Computed values

* CaGeN2 (space group I-42d), (110) surface: HSE06, as a correction to r²SCAN ionisation energy by HSE06 4.95 eV, electron affinity by HSE06 0.95 eV